Computed values

Crystal	Space group	System	Functional	Remark	Result
CoTa$_{5}$	Cmmm, no. 65	-	PET-OMat-S (machine-learned potential)	-	formation energy -0.01 eV/atom
Zr$_{4}$Mg$_{3}$	-	(101) slab, approx. thickness: 9 Å, orientation: {771} (parent cubic basis), substitution: Li for outermost Mg	DFT-HSE06	-	workfunction 3.28 eV
Zn$_{4}$Y$_{3}$Mg	R$\bar{3}$m, no. 166	Y$_{Zn}^{0}$ defect (14-fold site), calculated in a cell of 32 atoms	r2SCAN+SOC	-	electronic density of states near the Fermi level (within about 0.4 eV) 0.641 states/eV per atom
ordered WTe$_{0.25}$S$_{1.75}$	Pm, no. 6	-	r2SCAN+rVV10	-	electronic density of states near the Fermi level (within about 0.4 eV) 0.227 states/eV per atom
InMg$_{2}$N	P6$_{3}$/mmc, no. 194	(11$\bar{2}$0) slab, 6.4-Å-thick slab	DFT-HSE06	-	theoretical bandgap 0.00 eV
In3Al2P5	Cm	-	DFT-PBEsol	-	formation energy -0.35 eV/atom
Ga$_{3}$Mn$_{8}$Ge	Amm2, no. 38	-	optPBE-vdW	doubtful: it includes the strain energy of another functional's geometry	enthalpy of mixing ΔH$_{mix}$ from the I4/mmm end members Mn$_{2}$Ge and Mn$_{2}$Ga 9.183 meV per atom
Ce2Pd2Pb	P4/mbm	(100) surface, 7.8 Å film	DFT-PBEsol	-	γ$_{surf}$ 1.41 J/m²
Cu$_{3}$Ag$_{5}$	I4mm, no. 107	(100) slab, 3.9-Å-thick slab	DFT-r2SCAN	-	γ$_{surf}$ 1.16 J/m²
Hf3Ti2Se8Te2	-	sheet	r2SCAN+D3(BJ)	-	workfunction 5.23 eV
InSiTe$_{3}$	P$\bar{3}$1m, no. 162	nanosheet, 2-layer slab	r2SCAN+D4	-	E$_{vac}$ − E$_{CBM}$ 4.46 eV
MgSiO$_{3}$ ilmenite	-	Ir$_{Si}$ defect, sublattice concentration 1/14	DFT-r2SCAN	-	net spin magnetization integrated over the cell 1 μ_B; maximum spin magnetic moment on a single atom 0.536 μ_B
MgCd2SSe2	P3m1	Bi substituting for Se (next to 3 Cd and 3 Mg), 1 in 18	DFT-PBEsol	doubtful: the moment doesn't fit the electron count, so bands are partly filled on this k-mesh	net spin magnetization integrated over the cell 0.778 μ_B; maximum spin magnetic moment on a single atom 0.174 μ_B
Sn$_{7}$Cu$_{4}$Ni$_{2}$Sb	Pm, no. 6	-	PET-OMat-S (machine-learned potential)	doubtful: the cell and its end members may not have kept one structure	enthalpy of mixing ΔH$_{mix}$ from the R$\bar{3}$m end members NiCu$_{2}$Sn$_{4}$ and NiCu$_{2}$Sb$_{4}$ 0.871 meV per atom
NiAs-type TiSe	-	Sn$_{Ti}$ defect, sublattice concentration 1/18	DFT-r2SCAN	-	substitution energy 3.89 eV
BaSrCu3O5	Amm2	-	SevenNet-0 (machine-learned potential)	-	highest Γ-point phonon frequency of the simulation cell 542.4 1/cm; enthalpy of mixing ΔH$_{mix}$ from the Cmmm end members Sr$_{2}$Cu$_{3}$O$_{5}$ and Ba$_{2}$Cu$_{3}$O$_{5}$ 13.18 meV per atom